Simulation summary

## ordered Mo0.5W0.5O3 (P-1)
rev-vdW-DF2 results
formation energy: -2.15 eV/atom

## SrScIn, thin film exposing the (100) face, approximately 7 Å thick, indexed in the ordered unit cell, with Al on the outermost In sites
DFT-HSE06 results
work function: 3.31 eV

## ScHfAg, thin film exposing the (001) face, thickness ≈ 12 Å, indexed as {001} in the underlying tetragonal cell, Li substituted for the outermost Sc
DFT-HSE06 results
work function: 3.54 eV

## Sc5Sb4Te(001) surface (I4/m), 5.8 Å slab
DFT-r2SCAN results
density of states within about 0.2 eV of the Fermi level: 0.440 states/eV per atom

## CsO3Br(11-20) surface (R3m), 6.4 Å slab
PBEsol+D3 results
ionization potential: 6.06 eV

## Au8Zn2Sn (C2/m), (100) surface, 14.1 Å film
DFT-HSE06 results
remark: doubtful: it includes the strain energy of another functional's geometry
surface energy: 0.98 J/m2

## La2AsSe (I41/amd), (001) surface, 6.1 Å film
MS1 results
remark: doubtful: it includes the strain energy of another functional's geometry
surface energy: 0.56 J/m2

## Co2Rh4Ni5 (P-1)
DFT-HSE06 results
remark: doubtful: it includes the strain energy of another functional's geometry
formation energy: -0.11 eV/atom

## ScAu2Zn(110) surface (Fm-3m), 9.2 Å slab
HISS results
calculated band gap: 0.00 eV

## SrO3 (Aea2)
DFT-PBEsol results
formation energy: -1.47 eV/atom

## Mg2Sn5(100) surface (P4/mbm), 15.6 Å slab
DFT-PBEsol results
surface energy: 0.55 J/m2

## GaAl3P3Bi (R3m)
DFT (LDA) results
volume: 22.4 Å³/atom